{"formula": "Ca2MgGa3Al4", "sg": "#115", "xc": "HSE12", "density of states within about 0.4 eV of the Fermi level [states/eV per atom]": 0.198}
{"formula": "HfNb2Mo3N6", "sg": "#149", "xc": "optB88-vdW", "density of states within about 0.4 eV of the Fermi level [states/eV per atom]": 0.386}
{"formula": "La2Ir4CuGa3", "sg": "P-4m2", "case": "neutral Ga-on-Ir antisite (site 1 of 3), 30-atom cell", "xc": "r²SCAN+D3(BJ)-ATM", "density of states within about 0.4 eV of the Fermi level [states/eV per atom]": 0.446}
{"formula": "SrCu3Ge2", "sg": "P63/mmc", "xc": "GGA-PBEsol", "density of states within about 0.4 eV of the Fermi level [states/eV per atom]": 0.383}
{"formula": "Ta4Nb3", "sg": "#191", "xc": "r2SCAN meta-GGA", "density of states within about 0.4 eV of the Fermi level [states/eV per atom]": 0.910}
{"formula": "Mg3GaSn4", "sg": "#47", "xc": "DFT-LDA", "remark": "doubtful", "density of states within about 0.4 eV of the Fermi level [states/eV per atom]": 0.402}
{"formula": "Ca5Ag", "sg": "#12", "xc": "r²SCAN+SOC", "density of states within about 0.4 eV of the Fermi level [states/eV per atom]": 1.002}
{"formula": "Sr3Pd3Si", "sg": "#2", "case": "neutral Si_i center, 28-atom cell", "xc": "r²SCAN+D3(BJ)-ATM", "density of states within about 0.4 eV of the Fermi level [states/eV per atom]": 0.458}
{"formula": "Sc3Te4", "sg": "#65", "case": "neutral v_Te center (4-fold site), 28-atom cell", "xc": "DFT-LDA", "density of states within about 0.4 eV of the Fermi level [states/eV per atom]": 0.572}
{"formula": "fluorite-type PtIn2", "case": "Ta_Pt center, 1 in 8", "xc": "HSE06 hybrid DFT", "density of states within about 0.4 eV of the Fermi level [states/eV per atom]": 0.373}
{"formula": "MgYIr4", "sg": "F-43m", "case": "neutral Ir-on-Mg antisite, 24-atom cell", "xc": "HSE06 hybrid DFT", "density of states within about 0.4 eV of the Fermi level [states/eV per atom]": 0.597}
{"formula": "Sb8Te3", "sg": "#12", "xc": "DFT-LDA", "density of states within about 0.4 eV of the Fermi level [states/eV per atom]": 0.197}